DFT results

* Ba3 Br3 P1 [P2/m, monoclinic]: r2SCAN formation energy -2.12 eV/atom